Simulation summary

Cu₃TaS₃Te (space group R3m, no. 160), +1.12% [0001]/[11̄00] shear strain / HSE06 (remark: without LO-TO splitting) / highest-frequency Γ mode without LO–TO splitting 427 1/cm